{"formula": "Sr3LaNb3O12", "sg": "R3, #146", "xc": "Meep, on r2SCAN with the gap of HSE06", "metalens zone efficiency at 365 nm [%]": 73.9}
{"formula": "ilmenite-type LiAsO3", "sg": "R-3, #148", "xc": "Meep, on r2SCAN with the gap of HSE06", "metalens zone efficiency at 365 nm [%]": 40.7}
{"formula": "La3SiN4F", "sg": "Pnma, #62", "case": "gap: G0W0, wavelength: 365, pitch: 164, height: 292", "xc": "Meep, on r2SCAN with the gap of G₀W₀@r2SCAN", "metalens zone efficiency at 365 nm [%]": 88}
{"formula": "Al5Sb3Te3", "sg": "Pmm2", "xc": "Meep, on r2SCAN with the gap of HSE06", "metalens zone efficiency at 365 nm [%]": 11.5}
{"formula": "MgAl2GeN4", "sg": "Pmn2_1, #31", "case": "gap: G0W0, wavelength: 365, pitch: 164, height: 292", "xc": "Meep, on r2SCAN with the gap of G₀W₀@r2SCAN", "metalens zone efficiency at 365 nm [%]": 60.7}
{"formula": "pyrochlore La2Sn2O7", "xc": "Meep, on r2SCAN with the gap of HSE06", "metalens zone efficiency at 365 nm [%]": 60.7}
{"formula": "wurtzite InP", "sg": "P6_3mc, #186", "xc": "Meep, on r2SCAN+rVV10 with the gap of HSE06", "metalens zone efficiency at 365 nm [%]": 12.2}
{"formula": "wurtzite AlN", "sg": "P6_3mc, #186", "xc": "Meep, on r2SCAN+rVV10 with the gap of HSE06", "metalens zone efficiency at 365 nm [%]": 60.7}
{"formula": "Tl3GeTe3", "sg": "P-1, #2", "xc": "Meep, on r2SCAN with the gap of HSE06", "metalens zone efficiency at 365 nm [%]": 12.1}
{"formula": "orthorhombic perovskite CaZrS3", "xc": "Meep, on r2SCAN with the gap of HSE06", "metalens zone efficiency at 365 nm [%]": 11.4}
{"formula": "ScAlO3 perovskite", "xc": "Meep, on r2SCAN with the gap of HSE06", "metalens zone efficiency at 365 nm [%]": 53.5}
{"formula": "cubic BAs", "sg": "F-43m, #216", "xc": "Meep, on r2SCAN+rVV10 with the gap of HSE06", "metalens zone efficiency at 365 nm [%]": 81.3}
{"formula": "Sr2Ta2O7", "sg": "Cmcm, #63", "xc": "Meep, on r2SCAN with the gap of HSE06", "metalens zone efficiency at 365 nm [%]": 62.5}
{"formula": "alpha-LaB3O6", "case": "gap: own, wavelength: 365, pitch: 164, height: 292", "xc": "Meep, on r2SCAN", "metalens zone efficiency at 365 nm [%]": 39.7}
{"formula": "Ba3Si6O9N4", "sg": "P3", "xc": "Meep, on r2SCAN with the gap of HSE06", "metalens zone efficiency at 365 nm [%]": 35.1}
{"formula": "La3AlO6", "sg": "Cmc2_1, #36", "xc": "Meep, on r2SCAN with the gap of HSE06", "metalens zone efficiency at 365 nm [%]": 52.2}
{"formula": "wurtzite LiI", "xc": "Meep, on r2SCAN+rVV10 with the gap of HSE06", "metalens zone efficiency at 365 nm [%]": 45.7}
{"formula": "Bi3InTa4O16", "sg": "P2", "xc": "Meep, on r2SCAN with the gap of HSE06", "metalens zone efficiency at 365 nm [%]": 80.2}
{"formula": "Rb2PaF7", "sg": "C2/c, #15", "xc": "Meep, on r2SCAN with the gap of HSE06", "metalens zone efficiency at 365 nm [%]": 20.4}
{"formula": "MgBe2As2", "sg": "P-3m1, #164", "xc": "Meep, on r2SCAN with the gap of HSE06", "metalens zone efficiency at 365 nm [%]": 44.7}
{"formula": "P2Te2O9", "sg": "Cc, #9", "xc": "Meep, on r2SCAN with the gap of HSE06", "metalens zone efficiency at 365 nm [%]": 54.1}
{"formula": "carlfriesite (CaTe3O8)", "xc": "Meep, on r2SCAN with the gap of HSE06", "metalens zone efficiency at 365 nm [%]": 76.9}